Computed values

CaV2Ir2 (No. 139)
functional: r²SCAN
remark: With all its spins parallel, the crystal lies 22 meV per spin above this order in r2SCAN, which is far less than in the model. So its spins don't follow the model, and none of these values can be relied on
mean spins with what they induce (V): 0.94 μB

GdNi2O4 (No. 227)
functional: r²SCAN
mean spins with what they induce (Gd): 7 μB
mean spins with what they induce (Ni): 1.49 μB

Tl2TcI2Cl4 (No. 12)
functional: r²SCAN+rVV10
mean spins with what they induce (Tc): 3 μB

Cs3Fe2S4 (No. 62)
functional: r²SCAN
mean spins with what they induce (Fe): 4.23 μB

C12H12CoN2O6V2 (P-1)
functional: r²SCAN+rVV10
mean spins with what they induce (Co): 3 μB

Mn(CO3)2 (No. 14)
functional: r²SCAN+U
mean spins with what they induce (Mn): 3 μB

PdPt4Cu (No. 123)
functional: r²SCAN
mean spins with what they induce (Pd): 0.38 μB

BaLaMnO4 (No. 62)
functional: r²SCAN+U
mean spins with what they induce (Mn): 4 μB

Zr6MnAg (I4/mmm)
functional: r²SCAN
mean spins with what they induce (Mn): 2.48 μB

K2TcCl6 (No. 225)
functional: r²SCAN+rVV10
mean spins with what they induce (Tc): 3 μB

CuCr2O6 (No. 2)
functional: r²SCAN
mean spins with what they induce (Cu): 0.61 μB
mean spins with what they induce (Cr): 0.84 μB

K2NiPt3O6 (No. 166)
functional: r²SCAN
mean spins with what they induce (Ni): 2.1 μB
mean spins with what they induce (Pt): 0.60 μB

VSbSe (No. 12)
functional: r²SCAN
mean spins with what they induce (V): 1.55 μB

K4Mn3SnCl12 (No. 229)
functional: r²SCAN+U+rVV10
mean spins with what they induce (Mn): 5 μB

MnCN2 (No. 166)
functional: r²SCAN
mean spins with what they induce (Mn): 4.92 μB

Co3CrO8 (No. 12)
functional: r²SCAN+U+rVV10
mean spins with what they induce (Cr): 2 μB